First-principles data

At the r2SCAN on PBEsol geometries level, random substitution of aluminum by molybdenum in CuAl<sub>2</sub> (I4/mcm, no. 140) (2.9 defects per 100 lattice sites, i.e. 4% of the Al sublattice) shows a rough share of the projected density of states at the Fermi level (on Cu) of 44 %, a rough share of the projected density of states at the Fermi level (on Al) of 33 % and a rough share of the projected density of states at the Fermi level (on Mo) of 23 %. At the r2SCAN on PBEsol geometries level, random substitution of tungsten by copper in WC (P-6m2, no. 187) (2.9 defects per 100 lattice sites, i.e. 6% of the W sublattice) shows a rough share of the projected density of states at the Fermi level (on W) of 76 %, a rough share of the projected density of states at the Fermi level (on C) of 17 % and a rough share of the projected density of states at the Fermi level (on Cu) of 6 %. According to r2SCAN on PBEsol geometries, random substitution of rhodium by hafnium in Rh (Fm-3m, no. 225) (defect-to-lattice-site ratio 2.9:100) has a rough share of the projected density of states at the Fermi level (on Rh) of 99 % and a rough share of the projected density of states at the Fermi level (on Hf) of 1 %. At the r2SCAN on PBEsol geometries level, structurally amorphous Ti<sub>60</sub>W<sub>15</sub>N<sub>25</sub> (generated by melt quenching) (remark: a learned potential made the glass) shows a rough share of the projected density of states at the Fermi level (on Ti) of 80 %, a rough share of the projected density of states at the Fermi level (on W) of 18 % and a rough share of the projected density of states at the Fermi level (on N) of 2 %. At the r2SCAN on PBEsol geometries level, randomly placed Ir atoms on Al sites in Al (Fm-3m) (2.9 per 100 lattice sites) shows a rough share of the projected density of states at the Fermi level (on Al) of 84 % and a rough share of the projected density of states at the Fermi level (on Ir) of 16 %. At the r2SCAN on PBEsol geometries level, structurally amorphous Mo<sub>36</sub>Si<sub>54</sub>N<sub>10</sub> (generated by melt quenching) (remark: a learned potential made the glass) shows a rough share of the projected density of states at the Fermi level (on Mo) of 87 %, a rough share of the projected density of states at the Fermi level (on Si) of 10 % and a rough share of the projected density of states at the Fermi level (on N) of 2 %. At the r2SCAN on PBEsol geometries level, randomly placed Zn atoms on Ru sites in Ru (P63/mmc) (6.2 per 100 lattice sites) shows a rough share of the projected density of states at the Fermi level (on Ru) of 99 % and a rough share of the projected density of states at the Fermi level (on Zn) of 1 %. At the r2SCAN on PBEsol geometries level, structurally amorphous Ta<sub>36</sub>Si<sub>54</sub>C<sub>10</sub> (generated by melt quenching) (remark: some light atoms bonded to each other; a learned potential made the glass) shows a rough share of the projected density of states at the Fermi level (on Ta) of 80 %, a rough share of the projected density of states at the Fermi level (on Si) of 17 % and a rough share of the projected density of states at the Fermi level (on C) of 3 %.